formula  system  method  result
gaseous Mg(C5Me5)(C2H12B2N)(thf) (C2H12B2N has SMILES [BH3-][N+]([BH3-])(C)C)  from the crystalline phase in P21/c with Z_prim = 4  rev-vdW-DF2  net dipole moment 5.32 D; harmonic wavenumber of the lowest-frequency vibrational mode 18 1/cm; mean r(Mg–O) 2.162 Å; mean r(Mg–C) 2.372 Å; mean r(Mg–B) 2.479 Å
gaseous Cu(P(CH2)(CH3)2)(acac)  acac: acetylacetonate  ωB97X-D3(BJ)  permanent electric dipole moment (μ) 2.29 D
gaseous WO2F2  -  ωB97X-D3(BJ)  permanent electric dipole moment (μ) 1.66 D
gaseous Cr(C2Me2)(CO)4  name: (2-butyne)tetracarbonylchromium  ωB97M-V without VV10//ωB97X-D3(BJ)  magnitude of the dipole moment 3.47 D
gaseous Os(C10H22N2)O2 (C10H22N2 has SMILES CC(C)(C)[N-]CC[N-]C(C)(C)C)  from the crystal with space group Pbcn, 4 formula units per primitive cell  rev-vdW-DF2  net dipole moment 4.81 D; harmonic wavenumber of the lowest-frequency vibrational mode 28 1/cm; mean r(Os–O) 1.743 Å; mean r(Os–N) 1.905 Å
gaseous MoO(CH3O)3Cl  -  ωB97X-D3(BJ)  permanent electric dipole moment (μ) 4.03 D
gaseous Ru(cyclo[CHCHCHCHN])(NH2)  -  ωB97X-D3(BJ)  permanent electric dipole moment (μ) 1.82 D
gaseous Ga(CH3)2(OH)  -  ωB97X-D3(BJ)  permanent electric dipole moment (μ) 1.94 D